Calculated properties

## ordered Mg0.6Zn0.2Cd0.2 (No. 44), P = 2 GPa
DFT-HSE06 results
computed bandgap: 0.00 eV

## Hf2GaO (No. 8)
DFT-HSE06 results
computed bandgap: 0.00 eV

## CaAuAgSiGe (No. 20)
DFT-PBEsol results
computed bandgap: 0.00 eV

## MgCu2GeTeSe3 (No. 8)
DFT-HSE06 results
computed bandgap: 1.12 eV

## Na2PbSe2 (P-3m1)
TASK results
computed bandgap: 2.71 eV

## AlN (Fm-3m), -3% biaxial strain in the (110) plane
DFT-HSE06 results
computed bandgap: 5.49 eV
experiment: unstrained AlN (P63mc): band gap = 6.28 eV

## Ba2LaTaO6 (No. 148)
B1WC results
computed bandgap: 5.04 eV

## SrInS2Cl (No. 12)
evGW0@r²SCAN results
computed bandgap: 3.47 eV

## Zn4SSeTe2 (No. 160)
DFT-PBEsol results
computed bandgap: 0.37 eV

## Ti2IrRhSb2 (No. 115)
DFT-r2SCAN results
computed bandgap: 1.02 eV

## AgHg2InSe4 (Cm)
PBEsol+D3(BJ) results
computed bandgap: 0.00 eV

## Ca2NI (No. 194)
DFT (LDA) results
computed bandgap: 2.23 eV